Simulation summary

bare cubic TaN(100), distorted, reaction Ru(dmbd)(CO)3 → Ru(dmbd)(CO)2* + CO* (Ru(dmbd)(CO)3 = tricarbonyl(2,3-dimethylbutadiene)ruthenium), 1.54 nm² cell by r2SCAN+rVV10 (remark: not checked against measurements; a structure isn't fully relaxed; its electronic state is in doubt; the ideal slab's distortion is peculiar to this cell) → reaction energy from the separated reactants to the adsorbed products, with the surface annealed -2.95 eV
amorphous HfO₂ surface with 6.7 OH per nm², after dissociative adsorption Mo(cht)(CO)₃ → Mo(cht)(CO)₂* + CO, reaction Mo(cht)(CO)2* + H2 → Mo(cht)(CO)(H2)* + CO (with further changes of bonds), 1.19 nm² cell by rev-vdW-DF2//r2SCAN+rVV10 (remark: not checked against measurements; one patch of a glass that a learned potential made; other bonds change too; the precursor's own reaction is doubtful; the reference surface relaxed to a lower form; the surface rearranged as it relaxed) → E(separated products) − E(separated reactants) 1.45 eV, energy of desorption of the volatile product -0.04 eV
amorphous MoO3 with 4.1 OH per nm² (a model of molybdenum's native oxide), carrying the product of Ru(dmbd)(CO)3 → Ru(dmbd)(CO)2* + CO, reaction Ru(dmbd)(CO)2* + H2 → RuH(dmbd)(CO)2* + H* (with that H on an atom that held the fragment), 1.46 nm² cell by rev-vdW-DF2//r2SCAN+rVV10 (remark: not checked against measurements; a structure isn't fully relaxed; its electronic state is in doubt; one patch of a glass that a learned potential made; the precursor's own reaction is doubtful; the reference surface relaxed to a lower form) → ΔE_r for forming the adsorbed products from the non-interacting reactants -0.63 eV
hydroxylated monoclinic ZrO₂ (1̄11) surface with a bridging OH density of 4.5 nm⁻², reaction Si(nPr)(OMe)3 → Si(nPr)(OMe)2* + OMe* (with one of the surface's OH pulled off it and onto the Si; Si(nPr)(OMe)3 = trimethoxy(propyl)silane), 1.33 nm² cell by r2SCAN+rVV10 (remark: not checked against measurements) → ΔE_r for forming the adsorbed products from the non-interacting reactants -1.87 eV
clean Cu(100), reaction Ru(tmm)(CO)3 → Ru(tmm)(CO)2* + CO* (Ru(tmm)(CO)3 = tricarbonyl(trimethylenemethane)ruthenium) at a full inhibitor layer of butanethiol (bound by BuSH → C4H9S* + ½ H2; 5.9 per nm²), less one molecule per cell,, 1.01 nm² cell by rev-vdW-DF2//r2SCAN+rVV10 (remark: not checked against measurements; a product has no bond to the surface, and might desorb; the reference layer relaxed to a lower form) → ΔE_r for forming the adsorbed products from the non-interacting reactants 1.48 eV
clean (110) surface of NiAl, reaction MoOCl4 → MoOCl3* + Cl*, 0.92 nm² cell by optB88-vdW//r2SCAN+rVV10 (remark: not checked against measurements) → ΔE_r for forming the adsorbed products from the non-interacting reactants -3.11 eV
β-Si3N4(0001) with 6.0 Cl and 6.0 NH per nm², reaction HfCl4 → HfCl4 (which only trades Cl with the surface, and is left with no bond to it), 1.50 nm² cell by ωB97M-V//r2SCAN+rVV10 (remark: not checked against measurements; a product has no bond to the surface, and might desorb) → ΔE_r for forming the adsorbed products from the non-interacting reactants -0.37 eV
clean (100) surface of TiN, reaction C4H7O* + H2O → butanal + OH* at a full inhibitor layer of butanal (bound by butanal → C4H7O* + ½ H2; 5.6 per nm²), 1.78 nm² cell by rev-vdW-DF2//r2SCAN+rVV10 (remark: r2SCAN+rVV10 missed its lab check on layers' densities and losses; other bonds change too) → ΔE_r for forming the adsorbed products from the non-interacting reactants -1.19 eV, E(separated products) − E(separated reactants) -0.07 eV, energy of desorption of the volatile product 1.12 eV
OH-terminated 4H-SiC(0001) (one OH per surface Si atom), reaction Ru(PhEt)(Et-chd) → Ru(PhEt)* + Et-chd (with further changes of bonds; Ru(PhEt)(Et-chd) = (1-ethyl-1,4-cyclohexadiene)(ethylbenzene)ruthenium), 0.98 nm² cell by HSE06-D3(BJ)//r2SCAN+rVV10 (remark: not checked against measurements; on the hexagonally stacked one of this polytype's two terraces) → overall reaction energy, separated reactants to separated products (annealed surface) 1.53 eV
Si₀.₅Ge₀.₅(100)(2×1) at 1 ML H coverage (one H on each dimer atom), reaction Si-H* + PH2(tBu) → Si-PH(tBu)* + H2 (PH2(tBu) = (tert-butyl)phosphine), 1.22 nm² cell by rev-vdW-DF2//r2SCAN+rVV10 (remark: not checked against measurements; one random arrangement of the alloy) → E(separated products) − E(separated reactants) -0.41 eV
a-SiO₂ (4.1 OH/nm²), reaction O-[C3H9Si]* + ZrCp(NMe2)3 → O-Zr(C5H5)(NMe2)2* + [C3H9Si]NMe2 (ZrCp(NMe2)3 = (cyclopentadienyl)tris(dimethylamido)zirconium) at a full inhibitor layer of (dimethylamino)trimethylsilane (bound by SiMe3(NMe2) + H* → SiC3H9* + C2H7N; 2.8 per nm²), less one molecule per cell,, 1.45 nm² cell by ωB97M-V//r2SCAN+rVV10 (remark: not checked against measurements; a spectator ligand has slipped on or left its metal; one patch of a glass that a learned potential made; the slab has a lower form) → ΔE_r for forming the adsorbed products from the non-interacting reactants -0.13 eV
bare Ru(0001), reaction Ru(tmm)(CO)3 → C7H5O3Ru* + H* (by C-H scission; Ru(tmm)(CO)3 = tricarbonyl(trimethylenemethane)ruthenium) at a full inhibitor layer of FC6H4NH2 (bound by FC6H4NH2 → C6H5NF* + ½ H2; 2.5 per nm²), less one molecule per cell,, 1.57 nm² cell by optB88-vdW//r2SCAN+rVV10 (remark: not checked against measurements) → ΔE_r for forming the adsorbed products from the non-interacting reactants -1.64 eV
wurtzite-structure (B4) CoO(0001) with 5.7 bridging OH per nm², standing in for the native oxide of cobalt, reaction [C6H6N]* + Ru(tmm)(CO)3 → [C6H6N]Ru(tmm)(CO)2* + CO (Ru(tmm)(CO)3 = tricarbonyl(trimethylenemethane)ruthenium) at a full inhibitor layer of aniline (bound by aniline + OH* → C6H6N* + H2O; 3.6 per nm²), less one molecule per cell,, 1.40 nm² cell by rev-vdW-DF2//r2SCAN+rVV10 (remark: not checked against measurements; its electronic state is in doubt; other bonds change too; this method nearly closes the oxide's gap) → ΔE_r for forming the adsorbed products from the non-interacting reactants 1.91 eV
clean NiSi(010) (Pnma setting, b the shortest axis), reaction Hf(NEtMe)4 → Hf(NEtMe)3* + NEtMe* (with further changes of bonds; Hf(NEtMe)4 = tetrakis(ethylmethylamido)hafnium), 2.26 nm² cell by r2SCAN+rVV10 (remark: not checked against measurements; other bonds change too; the slab has a lower form) → reaction energy from the separated reactants to the adsorbed products, with the surface annealed -2.29 eV
(110) face of molybdenum with a half monolayer of atomic oxygen adsorbed in threefold hollow positions (2×1 periodicity), reaction RuCp2 → Ru(C5H5)* + C5H5* (RuCp2 = bis(cyclopentadienyl)ruthenium), 1.12 nm² cell by rev-vdW-DF2//r2SCAN+rVV10 (remark: not checked against measurements) → ΔE_r for forming the adsorbed products from the non-interacting reactants -0.94 eV
Ge(100)-(2×1), with one H on each dimer atom, reaction Ge-H* + Ru(EtCp)2 → Ge-Ru(EtCp)* + EtCpH (Ru(EtCp)2 = bis(ethylcyclopentadienyl)ruthenium), 1.28 nm² cell by HSE06-D3(BJ)//r2SCAN+rVV10 (remark: not checked against measurements) → ΔE_r for forming the adsorbed products from the non-interacting reactants 0.55 eV, E(separated products) − E(separated reactants) 1.80 eV, energy of desorption of the volatile product 1.25 eV
amorphous TiO2 with 4.1 OH per nm², carrying the product of O-H* + Ru(chd)(CO)3 → O-Ru(CO)3(chd·H)*, reaction Ru(CO)3(chd·H)* + H2 → Ru(CO)2(chd·H)(H2)* + CO, 1.46 nm² cell by r2SCAN+rVV10 (remark: not checked against measurements; one patch of a glass that a learned potential made) → ΔE_r for forming the adsorbed products from the non-interacting reactants 0.87 eV, E(separated products) − E(separated reactants) 1.04 eV, energy of desorption of the volatile product 0.17 eV
hydroxylated (0001) face of hexagonal La₂O₃ at an areal OH density of 10.0 nm⁻², reaction MoF6 → MoF5* + F*, 1.20 nm² cell by r2SCAN+rVV10 (remark: not checked against measurements; other bonds change too; the slab has a lower form; the surface has many forms, and lower ones may exist) → ΔE_r for forming the adsorbed products from the non-interacting reactants -3.30 eV
Cu₂O(100) surface bearing 5.6 bridging OH groups per nm², representing the native oxide of copper, reaction Si(nPr)(OMe)3 → Si(nPr)(OMe)2* + OMe* (with one of the surface's OH pulled off it and onto the Si in the product's settled form, so that the unit has no bond to the surface; Si(nPr)(OMe)3 = trimethoxy(propyl)silane), 1.43 nm² cell by rev-vdW-DF2//r2SCAN+rVV10 (remark: not checked against measurements; a product has no bond to the surface, and might desorb) → reaction energy from the separated reactants to the adsorbed products, with the surface annealed -1.02 eV
Si(100)-(2×1) surface with one NH₂ and one H per dimer and all NH₂ groups aligned on one side of the row, reaction MoO2Cl2 → MoOCl2* + O*, 1.18 nm² cell by r2SCAN+rVV10 (remark: not checked against measurements; its electronic state is in doubt) → reaction energy from the separated reactants to the adsorbed products, with the surface annealed -2.43 eV
clean a-Al₂O₃ surface, reaction [C6H6N]* + HfCl4 → Cl* + [C6H6N]HfCl3 at a full inhibitor layer of aniline (bound by aniline → C6H6N* + H*; 2.7 per nm²), less one molecule per cell,, 1.11 nm² cell by rev-vdW-DF2//r2SCAN+rVV10 (remark: not checked against measurements; one patch of a glass that a learned potential made) → E(separated products) − E(separated reactants) 0.34 eV
clean W(110), reaction C8H10N* + H2 → PhNMe2 + H* at a full inhibitor layer of N,N-dimethylaniline (bound by PhNMe2 → C8H10N* + ½ H2; 2.0 per nm²), 1.48 nm² cell by r2SCAN+rVV10 (remark: this method missed its lab check on layers' densities and losses; other bonds change too) → ΔE_r for forming the adsorbed products from the non-interacting reactants -1.33 eV, E(separated products) − E(separated reactants) 2.08 eV, energy of desorption of the volatile product 3.41 eV
clean Co(0001), reaction CoCp(CO)2 → Co(C5H5)(CO)* + CO* (CoCp(CO)2 = dicarbonyl(cyclopentadienyl)cobalt) at a full inhibitor layer of acetylacetone (enol) (bound by Hacac → C5H7O2* + ½ H2; 2.7 per nm²), less one molecule per cell,, 1.47 nm² cell by rev-vdW-DF2//r2SCAN+rVV10 (remark: not checked against measurements; a structure isn't fully relaxed) → ΔE_r for forming the adsorbed products from the non-interacting reactants -1.75 eV
hydroxylated rutile SnO₂(110) (4.7 terminal and 4.7 bridging OH per nm²), reaction O-H* + Ru(EtCp)2 → O-Ru(EtCp)* + EtCpH (Ru(EtCp)2 = bis(ethylcyclopentadienyl)ruthenium), 1.29 nm² cell by HSE06-D3(BJ)//r2SCAN+rVV10 (remark: not checked against measurements; its electronic state is in doubt; sensitive to the slab's thickness) → E(separated products) − E(separated reactants) 1.80 eV
clean Ir(111), reaction Ru(EtCp)2 → Ru(EtCp)* + EtCp* (Ru(EtCp)2 = bis(ethylcyclopentadienyl)ruthenium) at a full inhibitor layer of (dimethylamino)trimethylsilane (bound by SiMe3(NMe2) → SiC5H14N* + ½ H2; 1.9 per nm²), 1.59 nm² cell by r2SCAN+rVV10 (remark: not checked against measurements; the inhibitors move aside, over an unknown barrier) → ΔE_r for forming the adsorbed products from the non-interacting reactants 1.46 eV